Compound  Space group  Case  Method  Computed band gap [eV]  observed
β-TaNO  P21/c  (100) surface, 14.7 Å film  TASK  2.47  bulk TaNO (P21/c): band gap = 2.4 eV (powder, metal-loaded photocatalyst)
NbCoP (10-10) surface  P-62m  film thickness 20.8 Å  HISS  0.00  -
Ti<sub>2</sub>Nb<sub>3</sub>N<sub>5</sub>  C2/m  -  HSE06 hybrid DFT  0.00  -
TaTi4C5  I4/m  (001) surface, 8.7 Å film  HSE06 hybrid DFT  0.00  -